DFT results

[r²SCAN] GaSb, point defect Ta_Ga, 3.7% Ta doping: unit-cell parameter a = 6.144 Å, mean distance between the dopant and its 4 nearest neighbours = 2.720 Å, relative change in volume per atom = 0.602 %
[GGA-PBEsol] In₃P₂Sb [P2₁], point defect Sn_Sb, 1/4 substitution: unit-cell parameter a = 4.178 Å, b = 7.100 Å, unit-cell parameter c = 11.55 Å, mean distance between the dopant and its 4 nearest neighbours = 2.759 Å, relative change in volume per atom = -0.472 %
[r²SCAN] ZrCuScSe₄ [Imma], point defect Ti_Sc, 1/4 substitution: unit-cell parameter a = 7.698 Å, b = 7.701 Å, unit-cell parameter c = 10.87 Å, mean distance between the dopant and its 6 nearest neighbours = 2.627 Å, relative change in volume per atom = -1.201 %
[GGA-PBEsol] Cr₆TiP₄ [P6̄m2], point defect As_P (6-fold site), 8.33% As doping (remark: doubtful): unit-cell parameter a = 7.025 Å, unit-cell parameter c = 3.083 Å, mean distance between the dopant and its 6 nearest neighbours = 2.420 Å, relative change in volume per atom = 1.619 %